Simulation summary

Within rev-vdW-DF2, the Y-Sc-Pt compound YScPt (space group P-62m, no. 189) is found to have a N(E) within ~0.2 eV of EF of 1.064 states/eV per atom.
Within r²SCAN, the (100) surface of Ag5Al4 (space group I4/mmm) (8.7 Å film) is found to have a N(E) within ~0.2 eV of EF of 0.300 states/eV per atom.
The (11-20) surface of Zr4Sn2CN (space group P-3m1) (8.3 Å film) was studied in r²SCAN, where its N(E) within ~0.2 eV of EF equals 0.455 states/eV per atom.
Y3Cu4Si2 (space group C2/m) was studied in GGA-PBEsol, where its N(E) within ~0.2 eV of EF equals 0.432 states/eV per atom, its polycrystalline shear modulus in the Voigt-Reuss-Hill approximation equals 49.49 GPa, its isotropic Young's modulus in the Voigt–Reuss–Hill (VRH) scheme equals 127.0 GPa, its VRH Poisson's ratio equals 0.283, its polycrystalline P-wave velocity equals 5.246 km s⁻¹ and its speed of sound (shear waves, polycrystal) equals 2.885 km s⁻¹.
Within HSE, the Ru-Ir-Co compound RuIr2Co (space group Cm, no. 8) is found to have a N(E) within ~0.2 eV of EF of 0.515 states/eV per atom, a spin polarization ratio near the Fermi energy of -7.55 % and a maximum local spin moment of 2.384 μ_B.
Within GGA-PBEsol, the (100) surface of SrPtAuSn2 (space group P4/nmm) (9.4 Å film) (remark: doubtful) is found to have a N(E) within ~0.2 eV of EF of 0.516 states/eV per atom.
Within HISS, a (110)-oriented surface of Rh-Co-Ga compound RhCo4Ga5 (space group P4/mmm, no. 123) (6.1-Å-thick slab) is found to have a N(E) within ~0.2 eV of EF of 0.171 states/eV per atom and a maximum local spin moment of 1.820 μ_B.
Within DFT-LDA, TiRu2Al (space group P4/mmm) is found to have a N(E) within ~0.2 eV of EF of 0.642 states/eV per atom and a Fermi-surface average of vF of 3.894 10⁵ m/s.
The (110) surface of TaMo (space group I4/mmm) (14.4 Å film) was studied in BEEF-vdW, where its N(E) within ~0.2 eV of EF equals 0.919 states/eV per atom.
Mg5Rh4Pd (space group P4/mmm) was studied in r²SCAN, where its N(E) within ~0.2 eV of EF equals 0.416 states/eV per atom.
Within r²SCAN, the (100) surface of LaZrSi (space group P4/nmm) (10.6 Å film) is found to have a N(E) within ~0.2 eV of EF of 1.018 states/eV per atom.
Within GGA-PBEsol, a (11-20) slab of scandium indium sulfide Sc2InS (thickness: approx. 9 Å, indexing: ordered cell, substitution: Se for outermost S) is found to have a N(E) within ~0.2 eV of EF of 0.773 states/eV per atom.
A (001)-oriented surface of Sr-Ag compound Sr2Ag (space group C2/m, no. 12) (22.5-Å-thick slab) was studied in r²SCAN, where its N(E) within ~0.2 eV of EF equals 0.807 states/eV per atom.
A (110)-oriented surface of hafnium zirconium niobium nitride HfZr3NbN5 (space group I4mm, no. 107) (9.0-Å-thick slab) was studied in r2SCAN+D3(BJ) (remark: doubtful: the cells may differ in a second way, such as a distortion that only some of them made, so their differences needn't come from the stated change), where its N(E) within ~0.2 eV of EF equals 0.251 states/eV per atom.
Within r²SCAN, the (100) surface of Mg2ScZn (space group I4/mmm) (6.8 Å film) is found to have a N(E) within ~0.2 eV of EF of 0.818 states/eV per atom.
A (001)-oriented surface of Y-Sc compound Y3Sc2 (space group C2/c, no. 15) (12.4-Å-thick slab) was studied in N12, where its N(E) within ~0.2 eV of EF equals 2.049 states/eV per atom.